{"compound": "PbSiO3", "space_group": "Pm-3m", "system": "neutral Si-on-Pb antisite, 40-atom cell, from the pure elements", "method": "GGA-PBE", "remark": "doubtful: it includes the strain energy of another functional's geometry", "formation energy [eV]": 1.23}
{"compound": "rock-salt ZnO", "system": "neutral V_O defect, 32-atom cell, Zn-rich", "method": "PBE+D3(BJ)", "formation energy [eV]": 1.42}
{"compound": "Hf3MoC4", "space_group": "R-3m", "system": "neutral Mo_Hf defect (site 1 of 2), 32-atom cell, from the pure elements", "method": "r²SCAN+rVV10", "remark": "doubtful: it includes the strain energy of another functional's geometry", "formation energy [eV]": 2.45}
{"compound": "WMo2ReS8", "space_group": "Pmm2", "system": "neutral H_i defect, 24-atom cell, from the pure elements", "method": "vdW-DF-C09", "remark": "doubtful: it includes the strain energy of another functional's geometry", "formation energy [eV]": 1.32}
{"compound": "WGeSi", "space_group": "I4mm", "system": "neutral Ge-on-Si antisite, 27-atom cell, from the pure elements", "method": "PET-OMat-S (machine-learned potential)", "formation energy [eV]": 0.56}
{"compound": "Au2InGa2", "space_group": "P63/mmc", "system": "neutral Au-on-Ga antisite, 30-atom cell, from the pure elements", "method": "SevenNet-l3i5 (machine-learned potential)", "formation energy [eV]": 0.44}
{"compound": "PbSi5C6", "space_group": "P3m1", "system": "neutral O_i defect, 36-atom cell, from the pure elements", "method": "PBE+D3", "remark": "doubtful: it includes the strain energy of another functional's geometry", "formation energy [eV]": 0.15}
{"compound": "NaOH", "space_group": "Pbcm", "system": "neutral V_O defect, 24-atom cell, from the pure elements", "method": "r²SCAN", "formation energy [eV]": 3.97}
{"compound": "CuAu-ordered GaP0.5As0.5", "system": "neutral P_i defect, 32-atom cell, from the pure elements", "method": "LDA", "remark": "doubtful: it includes the strain energy of another functional's geometry", "formation energy [eV]": 2.96}
{"compound": "ordered AlP0.8As0.2", "space_group": "I-4", "system": "neutral Al_i defect, 40-atom cell, from the pure elements", "method": "PBE+D3", "remark": "doubtful: it includes the strain energy of another functional's geometry", "formation energy [eV]": 3.75}
{"compound": "ScGa2AlO6", "space_group": "R3", "system": "neutral Al vacancy, 40-atom cell, from the pure elements", "method": "MACE-MPA-0 (machine-learned potential)", "formation energy [eV]": 11.04}
{"compound": "BaSrGe2O6", "space_group": "P4/mmm", "system": "neutral Sr_Ba defect, 40-atom cell, from the pure elements", "method": "GGA-PBEsol", "formation energy [eV]": -0.58}
{"compound": "CdSnSb2", "space_group": "P3m1", "system": "neutral V_Sb defect (next to 3 Cd and 1 Sn), 36-atom cell, from the pure elements", "method": "WC", "remark": "doubtful: it includes the strain energy of another functional's geometry", "formation energy [eV]": 0.93}
{"compound": "TaW2Si6", "space_group": "Fmmm", "system": "neutral Si_W defect, 27-atom cell, from the pure elements", "method": "LAK", "remark": "doubtful: it includes the strain energy of another functional's geometry", "formation energy [eV]": 4.40}
{"compound": "C15 ZrV2", "space_group": "Fd-3m", "system": "neutral V vacancy, 24-atom cell, V-rich", "method": "GGA-PBEsol", "formation energy [eV]": 2.08}
{"compound": "TiSi", "space_group": "Cmmm", "system": "neutral V_Ti defect, 32-atom cell, Ti-rich", "method": "MACE-MPA-0 (machine-learned potential)", "formation energy [eV]": 1.18}